With r2SCAN on HSE06 geometries, we obtain for a magnesium–oxygen defect pair (Mg_Si–O_N) in β-silicon nitride (P6₃/m) (charge +1, spin 1, on the N site with 3 Si at a mean 1.74 Å, about C1 symmetry, nucleus: N with 2 Si at 1.74 Å and 1 Mg at 1.97 Å, with the most spin) a CQ(¹⁴N) of 4.36 MHz and a net unpaired spin inside the atomic Voronoi polyhedron of 0.679 electrons.